According to rev-vdW-DF2//r2SCAN+rVV10, COS adsorbed on silicon (100)-(2×1) terminated with one H per dimer atom (coverage 0.85 per nm², reacted: its S on 1 Si, its C on 1 Si, inserted into a surface bond, and in the surface 1 Si-Si bond opened) (remark: not checked against measurements; other products may be lower) has a reactive adsorption energy from the gas (negative if exothermic) of -0.31 eV.
According to r2SCAN+rVV10, atomic H adsorbed on α-cristobalite SiO2(101) with 2.4 OSiMe3 and 2.4 OH per nm² (coverage 0.61 per nm², reacted: CH4 (with CH3 from the surface, unbound)) (remark: not checked against measurements; one of several forms of this termination; other products may be lower) has a reactive adsorption energy from the gas (negative if exothermic) of -1.11 eV.